Relaxed structures from a DFT study of interstitial O near the interface of monoclinic HfO2(001) on amorphous SiO2

They can include metastable forms and reference structures, such as a clean host or a free molecule. Learned potentials proposed many of the starting structures, and made any amorphous part.

A periodic cell (Hf50O179Si39, charge -1, net moment 1 μB), relaxed in r2SCAN:
268
Lattice="11.4649 0 0 0.1224 11.5557 0 0 0 26.6217" pbc="T T T"
O 0.549 4.109 0.038
O 10.528 1.843 0.133
O 2.871 8.659 0.073
O 7.949 8.843 0.08
O 3.441 11.333 0.089
O 1.181 6.764 0.203
O 6.037 4.248 0.328
O 2.778 2.31 0.496
O 9.735 5.434 0.525
O 0.598 9.36 0.519
O 7.442 0.245 0.657
O 5.413 7.078 0.695
Hf 5.668 11.402 0.727
Hf 3.521 6.789 0.935
Hf 7.839 4.375 0.96
Hf 9.996 9.06 0.975
Hf 0.8 2.253 1.224
Hf 9.104 0.834 1.405
Hf 4.722 3.207 1.418
Hf 2.41 10.11 1.542
Hf 0.139 5.609 1.575
Hf 6.842 7.927 1.633
O 1.209 0.336 1.786
O 3.584 4.912 1.765
O 8.294 2.686 1.92
O 5.887 9.705 1.888
O 10.662 7.409 2.009
O 5.455 1.427 2.383
O 7.765 6.135 2.386
O 10.135 10.723 2.39
O 0.913 3.797 2.538
O 3.285 8.366 2.554
O 8.611 8.689 2.706
O 10.828 1.768 2.753
O 1.682 6.296 2.827
O 3.883 10.963 2.76
O 6.208 3.977 2.852
O 3.504 2.842 3.24
O 10.347 5.136 3.231
O 8.136 0.558 3.303
O 1.249 9.749 3.271
O 5.891 7.551 3.455
Hf 0.212 0.017 3.648
Hf 7.147 2.324 3.693
Hf 2.622 4.632 3.693
Hf 9.48 6.974 3.669
Hf 4.859 9.332 3.717
Hf 3.982 1.05 4.023
Hf 10.861 3.373 4.148
Hf 6.342 5.652 4.102
Hf 1.767 7.946 4.117
Hf 8.667 10.309 4.081
O 1.944 0.775 4.418
O 8.871 3.039 4.535
O 4.33 5.392 4.471
O 6.66 10.017 4.463
O 11.221 7.559 4.564
O 10.548 10.55 5.041
O 5.861 1.308 5.052
O 1.309 3.636 5.103
O 8.225 5.918 5.09
O 3.651 8.243 5.145
O 11.155 1.468 5.342
O 4.375 10.714 5.336
O 6.614 3.778 5.398
O 2.069 6.078 5.418
O 8.944 8.38 5.364
O 3.599 2.05 5.912
O 1.365 8.976 5.922
O 8.283 11.295 5.936
O 10.507 4.396 5.969
O 5.97 6.592 6.025
Hf 1.597 1.737 6.276
Hf 8.491 4.06 6.344
Hf 10.848 8.617 6.325
Hf 6.28 10.964 6.284
Hf 3.951 6.356 6.351
Hf 9.909 0.416 6.699
Hf 5.325 2.745 6.71
Hf 3.115 9.649 6.724
Hf 0.786 5.067 6.779
Hf 7.697 7.341 6.759
O 2.147 11.445 7.042
O 8.982 2.24 7.142
O 4.377 4.534 7.141
O 6.718 9.121 7.098
O 11.326 6.86 7.237
O 10.888 10.28 7.641
O 6.223 1.05 7.666
O 1.662 3.357 7.715
O 8.583 5.663 7.766
O 4.015 7.959 7.757
O 4.788 10.525 7.927
O 0.11 1.294 7.952
O 7.028 3.631 8.003
O 2.455 5.921 8.045
O 9.357 8.198 8.029
O 8.836 0.084 8.525
O 4.287 2.432 8.547
O 2.018 9.299 8.505
O 11.16 4.71 8.629
O 6.665 7.03 8.678
Hf 7.922 1.875 8.901
Hf 5.676 8.807 8.928
Hf 1.098 11.112 8.866
Hf 3.33 4.211 8.967
Hf 10.24 6.52 9.057
Hf 4.716 0.597 9.279
Hf 9.391 9.833 9.343
Hf 0.171 2.895 9.366
Hf 7.11 5.208 9.426
Hf 2.504 7.556 9.438
O 2.718 0.248 9.671
O 7.403 9.532 9.725
O 9.648 2.439 9.878
O 5.104 4.893 9.864
O 0.538 7.109 9.918
O 11.268 10.122 10.201
O 6.602 0.835 10.257
O 2.032 3.172 10.306
O 8.97 5.385 10.407
O 4.434 7.731 10.39
O 0.47 0.989 10.543
O 7.34 3.294 10.539
O 5.146 10.229 10.509
O 2.836 5.598 10.639
O 9.696 7.917 10.732
O 4.329 1.616 11.077
O 2.118 8.85 11.106
O 8.978 10.955 11.137
O 11.264 3.872 11.265
Hf 2.324 1.208 11.522
O 6.722 6.122 11.53
Hf 9.225 3.631 11.588
Hf 4.718 5.924 11.624
Hf 7.07 10.456 11.596
Hf 0.126 8.258 11.701
Hf 6.142 2.193 11.792
Hf 10.761 11.535 11.823
Hf 3.859 9.47 11.892
Hf 1.566 4.589 12.029
Hf 8.428 7.03 12.368
O 7.542 8.759 12.376
O 3.041 11.149 12.364
O 5.018 3.85 12.493
O 1.473 6.887 12.569
O 11.019 9.841 12.713
O 9.652 1.653 12.799
O 2.547 2.888 12.848
O 7.219 0.666 12.882
O 4.014 7.73 13.013
O 0.709 0.669 13.139
O 7.619 3.073 13.052
O 9.37 4.934 13.101
O 5.474 10.501 13.086
O 10.499 7.075 13.173
O 3.3 5.403 13.275
Si 4.006 3.093 13.542
O 4.783 1.587 13.618
Si 8.261 1.704 13.645
Si 2.724 6.894 13.59
O 0.498 4.788 13.666
Si 10.606 5.589 13.941
Si 5.043 0.036 14.241
O 1.609 9.833 14.267
O 8.098 6.937 14.362
Si 0.849 11.304 14.457
O 3.887 3.518 15.054
O 2.296 7.41 15.072
O 3.947 11.006 15.09
O 10.803 11.057 15.052
O 8.214 1.675 15.271
O 6.148 0.242 15.393
O 10.425 5.402 15.546
Si 1.601 8.805 15.534
O 8.95 9.158 15.529
O 1.548 0.428 15.703
Si 8.247 7.693 15.757
O 11.511 8.659 15.935
Si 10.347 9.806 15.988
Si 6.9 1.388 16.229
Si 2.914 11.122 16.309
O 6.009 2.746 16.418
O 6.788 7.861 16.416
Si 4.616 3.593 16.478
O 2.427 9.606 16.694
O 4.793 5.171 16.764
O 9.079 6.961 16.976
Si 10.287 5.896 17.077
O 3.548 2.984 17.515
O 10.23 10.356 17.488
O 3.435 0.329 17.568
O 0.202 6.595 17.562
O 7.215 0.797 17.701
O 4.596 7.722 17.66
Si 6.109 8.327 17.788
Si 4.235 6.157 17.929
O 6.342 9.915 17.869
O 2.657 5.997 18.135
O 10.033 4.745 18.235
Si 3.098 1.702 18.372
O 1.52 1.721 18.686
Si 7.045 11.1 18.719
Si 1.241 6.4 18.777
Si 10.08 10.612 19.062
O 6.682 7.709 19.189
O 5.023 5.665 19.25
O 10.754 0.405 19.439
O 8.484 10.711 19.377
O 1.383 7.761 19.618
O 3.996 1.753 19.695
Si 10.732 4.426 19.7
O 0.678 5.225 19.734
Si 0.401 1.5 19.843
O 10.781 9.407 19.893
O 5.955 11.4 19.871
O 11.04 2.872 19.97
Si 6.177 6.444 20.066
O 7.424 5.473 20.333
O 1.842 10.178 20.445
Si 0.762 8.957 20.485
Si 4.845 0.818 20.697
O 9.829 4.896 20.958
O 1.201 1.048 21.199
O 5.877 1.746 21.504
O 5.494 6.838 21.489
O 3.697 0.032 21.568
Si 8.357 5.04 21.586
Si 2.213 11.283 21.592
O 5.264 4.216 22.001
O 0.575 8.517 22.035
O 7.784 3.615 22.162
Si 6.285 3.018 22.399
Si 5.066 5.718 22.587
O 8.312 6.231 22.706
O 1.719 10.648 23.018
O 3.564 5.849 23.098
Si 0.743 9.371 23.403
O 6.08 2.465 23.91
O 6.033 5.858 23.876
O 10.761 9.849 23.913
Si 7.406 6.675 24.002
O 7.068 8.238 24.205
O 10.128 0.729 24.326
O 1.702 4.683 24.323
O 11.231 3.011 24.413
Si 3.214 5.167 24.54
O 8.271 10.448 24.491
O 3.559 1.421 24.592
O 1.331 8.447 24.587
O 10.736 5.559 24.728
Si 9.801 10.796 24.794
Si 4.83 2.43 24.917
O 4.143 3.882 24.874
Si 0.327 4.386 25.052
Si 11.077 1.645 25.213
O 8.182 6.217 25.341
Si 7.26 9.45 25.289
O 1.127 1.083 25.642
O 3.432 6.2 25.703
O 5.933 10.231 25.727
Si 9.746 6.308 25.76
O 8.402 3.453 25.889
Si 2.755 1.101 25.967
O 10.236 7.816 25.97
Si 1.357 8.251 26.19
O 5.232 1.848 26.394
O 9.974 10.79 26.408

A periodic cell (Hf50O179Si39, charge +1, net moment 1 μB), relaxed in r2SCAN:
268
Lattice="11.4649 0 0 0.1224 11.5557 0 0 0 26.6217" pbc="T T T"
O 10.518 1.784 0.114
O 0.542 4.031 0.079
O 7.964 8.793 0.13
O 3.479 11.278 0.133
O 1.189 6.662 0.238
O 2.917 8.591 0.236
O 6.159 4.12 0.32
O 2.81 2.251 0.544
O 9.658 5.263 0.555
O 0.612 9.258 0.592
O 7.481 0.203 0.65
Hf 5.705 11.362 0.689
O 5.51 6.935 0.809
Hf 3.603 6.722 1.001
Hf 10.015 8.975 0.999
Hf 0.802 2.193 1.235
Hf 7.768 4.462 1.253
Hf 9.151 0.752 1.418
Hf 4.741 3.144 1.399
Hf 0.14 5.53 1.611
Hf 2.437 10.074 1.622
Hf 6.851 7.966 1.705
O 1.207 0.275 1.811
O 8.32 2.654 1.82
O 3.62 4.844 1.79
O 5.851 9.686 1.909
O 10.642 7.309 2.029
O 5.492 1.411 2.386
O 10.153 10.655 2.431
O 7.772 6.131 2.492
O 0.93 3.73 2.569
O 3.319 8.306 2.658
O 8.634 8.641 2.744
O 10.826 1.716 2.754
O 6.311 3.992 2.84
O 3.878 10.932 2.833
O 1.684 6.237 2.858
O 8.168 0.53 3.311
O 3.567 2.817 3.27
O 10.343 5.079 3.267
O 1.278 9.71 3.344
O 5.929 7.556 3.541
Hf 7.157 2.259 3.692
Hf 2.634 4.58 3.719
Hf 9.508 6.936 3.727
Hf 0.345 11.526 3.678
Hf 4.855 9.308 3.787
Hf 3.991 1.022 4.056
Hf 8.685 10.272 4.114
Hf 10.87 3.314 4.168
Hf 6.336 5.652 4.185
Hf 1.796 7.888 4.173
O 1.95 0.767 4.432
O 8.864 3.012 4.522
O 4.333 5.377 4.492
O 6.672 10.017 4.476
O 11.24 7.537 4.589
O 5.882 1.282 5.062
O 1.319 3.598 5.128
O 8.234 5.895 5.142
O 10.564 10.511 5.08
O 3.674 8.212 5.221
O 11.155 1.433 5.35
O 6.606 3.75 5.401
O 2.075 6.039 5.447
O 8.95 8.354 5.387
O 4.383 10.684 5.394
O 3.609 1.998 5.949
O 10.507 4.342 5.989
O 1.386 8.903 6.004
O 8.295 11.261 5.958
O 5.971 6.54 6.09
Hf 1.602 1.704 6.295
Hf 6.295 10.932 6.314
Hf 8.486 4.031 6.354
Hf 3.946 6.327 6.392
Hf 10.855 8.592 6.355
Hf 9.914 0.393 6.72
Hf 5.338 2.715 6.726
Hf 0.777 5.028 6.796
Hf 7.71 7.319 6.795
Hf 3.13 9.621 6.783
O 8.972 2.211 7.144
O 6.698 9.082 7.112
O 2.123 11.394 7.053
O 4.362 4.491 7.151
O 11.31 6.816 7.247
O 6.225 1.017 7.683
O 1.663 3.325 7.733
O 10.895 10.252 7.675
O 8.576 5.628 7.791
O 4.01 7.91 7.819
O 0.104 1.276 7.954
O 7.017 3.605 8.009
O 9.356 8.178 8.03
O 4.789 10.492 7.968
O 2.448 5.886 8.067
O 8.85 0.075 8.54
O 4.311 2.41 8.575
O 2.06 9.287 8.631
O 11.165 4.684 8.659
O 6.679 7.019 8.726
Hf 7.918 1.854 8.912
Hf 1.085 11.098 8.883
Hf 3.332 4.162 8.972
Hf 5.677 8.781 8.962
Hf 10.228 6.492 9.067
Hf 4.717 0.572 9.3
Hf 9.388 9.814 9.348
Hf 0.162 2.861 9.374
Hf 7.098 5.18 9.442
Hf 2.493 7.479 9.451
O 2.711 0.262 9.65
O 7.398 9.565 9.703
O 9.641 2.426 9.887
O 5.075 4.889 9.882
O 0.512 7.106 9.932
O 11.277 10.084 10.233
O 6.6 0.828 10.277
O 2.042 3.116 10.312
O 8.96 5.373 10.42
O 0.457 0.958 10.529
O 7.331 3.281 10.547
O 4.404 7.716 10.464
O 5.158 10.206 10.538
O 2.794 5.565 10.663
O 9.632 7.93 10.704
O 4.327 1.571 11.112
O 8.98 10.955 11.136
O 2.097 8.746 11.215
O 11.278 3.796 11.307
Hf 2.317 1.164 11.519
O 6.694 6.072 11.542
Hf 9.22 3.618 11.603
Hf 7.079 10.478 11.591
Hf 4.699 5.9 11.659
Hf 11.472 8.325 11.685
Hf 10.616 0.022 11.846
Hf 6.136 2.195 11.807
Hf 1.602 4.495 12.003
Hf 3.967 9.431 11.976
O 7.449 8.735 12.326
O 2.993 11.043 12.28
Hf 8.366 7.021 12.352
O 4.971 3.843 12.512
O 1.514 7.179 12.578
O 10.967 9.881 12.727
O 9.642 1.672 12.817
O 7.217 0.676 12.894
O 2.534 2.846 12.869
O 0.757 0.698 13.099
O 7.612 3.086 13.061
O 9.405 4.947 13.074
O 4.069 7.727 13.138
O 5.465 10.506 13.109
O 10.445 7.149 13.15
O 3.208 5.453 13.26
O 4.779 1.573 13.643
Si 3.992 3.052 13.571
O 0.572 5.06 13.577
Si 8.25 1.718 13.672
Si 2.725 6.954 13.672
Si 10.593 5.672 13.909
Si 5.045 0.032 14.283
O 8.033 6.907 14.32
O 1.566 9.871 14.286
Si 0.849 11.359 14.44
O 10.757 11.173 14.905
O 3.845 3.546 15.051
O 2.193 7.454 15.121
O 3.912 11.021 15.08
O 8.199 1.687 15.29
O 8.921 9.169 15.303
O 6.153 0.233 15.417
O 10.421 5.414 15.492
Si 1.523 8.876 15.581
O 1.524 0.469 15.701
Si 8.218 7.733 15.68
Si 10.221 9.949 15.844
O 11.431 8.855 16.017
Si 6.877 1.411 16.247
Si 2.891 11.162 16.317
O 5.984 2.771 16.364
O 6.787 7.925 16.382
Si 4.606 3.631 16.467
O 4.808 5.207 16.725
O 2.399 9.655 16.717
O 9.095 7.04 16.88
Si 10.272 5.946 17.017
O 9.821 10.702 17.2
O 3.441 0.392 17.54
O 3.547 3.043 17.518
O 0.21 6.614 17.465
O 4.58 7.742 17.612
O 7.134 0.856 17.735
Si 6.087 8.355 17.762
O 6.291 9.946 17.844
Si 4.222 6.18 17.893
O 2.645 5.99 18.068
O 9.978 4.815 18.174
Si 3.071 1.757 18.352
O 1.482 1.761 18.602
Si 1.228 6.399 18.699
Si 6.973 11.126 18.716
Si 9.951 10.726 18.799
O 4.986 5.692 19.228
O 6.648 7.727 19.166
O 10.793 9.406 19.193
O 10.688 0.437 19.292
O 8.421 10.744 19.36
O 1.368 7.76 19.539
Si 10.685 4.454 19.625
Si 0.332 1.526 19.725
O 3.939 1.793 19.694
O 0.64 5.236 19.654
O 10.97 2.892 19.854
O 5.876 11.401 19.861
Si 6.14 6.463 20.048
Si 0.612 9.054 20.105
O 1.738 10.23 20.191
O 7.383 5.486 20.316
Si 4.755 0.81 20.677
O 9.792 4.887 20.903
O 1.101 1.049 21.089
Si 2.099 11.258 21.412
O 5.775 1.702 21.541
Si 8.325 5.011 21.54
O 5.459 6.828 21.486
O 3.703 11.552 21.479
O 11.447 8.834 21.581
O 5.219 4.197 21.982
O 7.74 3.579 22.104
Si 6.237 2.996 22.369
Si 5.039 5.7 22.573
O 8.314 6.159 22.708
O 1.573 10.544 22.785
Si 0.528 9.303 23.021
O 3.559 5.816 23.149
O 1.144 7.883 23.595
O 6.083 2.477 23.909
O 6.018 5.806 23.861
Si 7.414 6.568 24.008
O 10.816 9.704 24.032
O 10.191 0.623 24.336
O 7.142 8.133 24.269
O 11.279 2.926 24.43
O 1.733 4.651 24.407
O 8.314 10.375 24.529
O 3.564 1.385 24.613
Si 3.244 5.148 24.596
O 1.785 8.503 24.75
O 10.713 5.434 24.78
Si 9.849 10.703 24.831
Si 4.836 2.399 24.915
O 4.154 3.851 24.969
Si 0.351 4.308 25.085
Si 11.132 1.552 25.217
O 8.161 5.995 25.337
Si 7.302 9.372 25.311
O 1.162 1.02 25.705
O 5.968 10.154 25.736
O 3.487 6.177 25.768
Si 9.708 6.172 25.797
Si 2.796 1.044 26.003
O 10.188 7.678 26.029
Si 1.426 8.159 26.312
O 5.25 1.784 26.385
O 10.009 10.717 26.451

A periodic cell (Hf50O179Si39, charge +1, net moment 1 μB), relaxed in r2SCAN:
268
Lattice="11.4649 0 0 0.1224 11.5557 0 0 0 26.6217" pbc="T T T"
O 0.497 4.06 0.041
O 10.72 1.679 0.069
O 2.88 8.636 0.092
O 7.909 8.858 0.112
O 1.176 6.742 0.194
O 3.58 11.253 0.194
O 2.648 2.172 0.332
O 6.137 4.189 0.271
O 9.673 5.33 0.468
O 7.504 0.298 0.586
O 0.595 9.303 0.557
Hf 5.728 11.415 0.677
O 5.439 7.02 0.785
Hf 3.526 6.767 0.93
Hf 9.996 9.054 0.996
Hf 7.769 4.52 1.175
Hf 0.845 2.252 1.273
Hf 9.175 0.818 1.364
Hf 4.76 3.202 1.364
Hf 0.125 5.595 1.538
Hf 2.42 10.079 1.577
O 8.358 2.725 1.749
O 3.586 4.867 1.724
Hf 6.815 8.007 1.669
O 1.236 0.315 1.833
O 5.859 9.754 1.905
O 10.622 7.357 1.991
O 5.486 1.455 2.362
O 7.752 6.168 2.43
O 10.147 10.718 2.391
O 0.9 3.81 2.548
O 3.294 8.352 2.583
O 8.615 8.688 2.725
O 10.82 1.756 2.754
O 6.298 4.016 2.785
O 1.682 6.278 2.813
O 3.841 10.949 2.855
O 3.477 2.813 3.164
O 10.312 5.12 3.209
O 8.154 0.574 3.252
O 1.243 9.726 3.309
O 5.909 7.587 3.51
Hf 0.221 0.003 3.661
Hf 7.143 2.289 3.658
Hf 2.614 4.614 3.676
Hf 9.496 6.973 3.693
Hf 4.84 9.349 3.765
Hf 3.967 1.056 4.025
Hf 10.846 3.367 4.14
Hf 6.322 5.687 4.146
Hf 1.775 7.924 4.135
Hf 8.666 10.322 4.084
O 1.938 0.779 4.441
O 8.847 3.042 4.495
O 4.323 5.38 4.456
O 6.659 10.048 4.462
O 11.225 7.554 4.569
O 5.867 1.321 5.026
O 1.301 3.631 5.097
O 8.216 5.926 5.102
O 10.544 10.542 5.054
O 3.65 8.241 5.175
O 11.145 1.469 5.345
O 6.592 3.783 5.369
O 2.063 6.066 5.417
O 8.939 8.385 5.371
O 4.379 10.712 5.391
O 3.594 2.057 5.9
O 8.28 11.315 5.921
O 10.488 4.389 5.959
O 5.956 6.577 6.049
O 1.37 8.943 5.972
Hf 1.588 1.733 6.281
Hf 8.47 4.058 6.33
Hf 10.841 8.617 6.336
Hf 6.285 10.958 6.301
Hf 3.932 6.351 6.36
Hf 9.904 0.42 6.702
Hf 5.324 2.745 6.698
Hf 0.765 5.057 6.774
Hf 7.698 7.344 6.77
Hf 3.114 9.648 6.76
O 8.968 2.244 7.13
O 4.357 4.524 7.135
O 6.699 9.113 7.099
O 2.127 11.431 7.056
O 11.309 6.848 7.239
O 6.208 1.048 7.657
O 1.649 3.354 7.713
O 10.884 10.276 7.66
O 8.565 5.654 7.765
O 3.997 7.937 7.779
O 0.094 1.295 7.954
O 7.005 3.629 7.988
O 2.436 5.91 8.044
O 9.345 8.198 8.021
O 4.78 10.512 7.959
O 8.825 0.089 8.515
O 4.282 2.424 8.543
O 11.153 4.704 8.641
O 2.041 9.303 8.607
O 6.659 7.032 8.696
Hf 7.907 1.876 8.894
Hf 5.664 8.799 8.943
Hf 1.075 11.117 8.878
Hf 3.319 4.185 8.952
Hf 10.223 6.516 9.059
Hf 4.701 0.595 9.284
Hf 9.376 9.835 9.34
Hf 0.15 2.883 9.366
Hf 7.094 5.2 9.422
Hf 2.476 7.499 9.432
O 2.701 0.26 9.66
O 7.388 9.563 9.703
O 9.63 2.437 9.881
O 5.071 4.898 9.864
O 0.502 7.121 9.937
O 11.265 10.101 10.233
O 6.584 0.844 10.254
O 2.035 3.129 10.297
O 8.956 5.38 10.399
O 4.39 7.729 10.427
O 0.453 0.976 10.54
O 7.319 3.297 10.531
O 5.147 10.219 10.528
O 2.781 5.58 10.644
O 9.629 7.944 10.708
O 4.314 1.585 11.099
O 8.967 10.979 11.118
O 2.087 8.771 11.199
O 11.27 3.808 11.297
Hf 2.31 1.166 11.526
O 6.695 6.098 11.534
Hf 9.21 3.64 11.593
Hf 4.701 5.909 11.636
Hf 7.071 10.489 11.583
Hf 11.464 8.351 11.697
Hf 10.604 0.038 11.847
Hf 6.127 2.207 11.792
Hf 1.603 4.496 11.986
Hf 3.956 9.446 11.958
O 7.47 8.764 12.346
O 2.987 11.058 12.301
Hf 8.368 7.045 12.373
O 4.963 3.84 12.506
O 1.527 7.228 12.597
O 10.928 9.901 12.747
O 9.631 1.676 12.822
O 7.203 0.692 12.879
O 2.525 2.847 12.87
O 7.604 3.1 13.046
O 0.706 0.664 13.145
O 9.41 4.953 13.078
O 10.447 7.154 13.15
O 4.103 7.712 13.081
O 5.46 10.507 13.096
O 3.214 5.448 13.226
O 4.762 1.563 13.641
Si 3.988 3.049 13.571
O 0.58 5.082 13.557
Si 2.764 6.951 13.646
Si 8.234 1.732 13.665
Si 10.6 5.678 13.918
Si 5.041 0.023 14.282
O 8.065 6.931 14.345
O 1.581 9.839 14.285
Si 0.834 11.312 14.484
O 3.858 3.546 15.052
O 2.312 7.426 15.121
O 3.936 10.976 15.098
O 10.798 11.069 15.095
O 8.185 1.702 15.283
O 6.16 0.225 15.405
O 10.452 5.398 15.504
O 8.938 9.143 15.492
Si 1.579 8.818 15.563
O 1.562 0.457 15.694
Si 8.225 7.688 15.752
O 11.487 8.645 15.933
Si 10.321 9.793 15.998
Si 6.88 1.39 16.255
Si 2.904 11.133 16.325
O 5.964 2.732 16.41
O 6.774 7.856 16.416
Si 4.585 3.6 16.49
O 2.39 9.631 16.719
O 4.782 5.174 16.764
O 9.071 6.93 16.935
Si 10.283 5.871 17.054
O 3.511 2.993 17.517
O 0.197 6.564 17.531
O 10.169 10.302 17.503
O 3.446 0.346 17.563
O 7.195 0.799 17.72
O 4.577 7.72 17.657
Si 6.091 8.324 17.791
Si 4.215 6.156 17.933
O 6.329 9.912 17.86
O 2.64 5.976 18.131
O 10.011 4.724 18.207
Si 3.075 1.708 18.38
O 1.495 1.698 18.676
Si 7.018 11.091 18.73
Si 1.218 6.373 18.764
Si 10.042 10.583 19.078
O 6.662 7.706 19.193
O 5.003 5.663 19.253
O 10.729 0.377 19.418
O 8.449 10.702 19.4
O 1.351 7.742 19.585
O 3.97 1.758 19.704
Si 10.697 4.404 19.684
O 0.64 5.207 19.721
Si 0.367 1.477 19.827
O 11.004 2.848 19.946
O 10.738 9.38 19.915
O 5.913 11.386 19.865
Si 6.153 6.443 20.071
O 7.393 5.471 20.355
O 1.799 10.151 20.422
Si 0.731 8.922 20.473
Si 4.798 0.792 20.696
O 9.787 4.862 20.946
O 1.158 1.023 21.187
O 5.824 1.698 21.538
O 5.456 6.828 21.496
O 3.648 0.001 21.552
Si 8.323 4.999 21.593
Si 2.165 11.253 21.568
O 5.21 4.193 21.965
O 0.58 8.45 22.02
O 7.732 3.574 22.159
Si 6.225 2.998 22.384
Si 5.002 5.689 22.557
O 8.257 6.149 22.762
O 1.667 10.608 22.99
O 3.503 5.81 23.08
Si 0.728 9.312 23.38
O 6.006 2.503 23.921
O 5.937 5.803 23.88
O 10.724 9.735 23.893
Si 7.324 6.581 24.03
O 10.188 0.639 24.312
O 7.065 8.153 24.263
O 10.406 4.447 24.378
O 1.588 4.881 24.376
O 0.522 2.526 24.511
Si 3.155 5.176 24.538
O 8.251 10.399 24.467
O 3.57 1.255 24.578
O 10.601 5.904 24.557
O 1.326 8.43 24.599
Si 9.788 10.713 24.754
Si 4.733 2.384 24.889
O 3.956 3.796 24.883
Si 0.415 4.049 25.019
Si 11.359 1.24 25.216
Si 7.251 9.411 25.283
O 8.035 6.057 25.413
O 1.224 0.361 25.596
O 3.496 6.182 25.704
O 5.937 10.219 25.709
Si 9.596 6.321 25.786
Si 2.756 0.859 25.928
O 10.101 7.806 26.011
Si 1.374 8.234 26.193
O 5.189 1.853 26.381
O 9.971 10.732 26.379
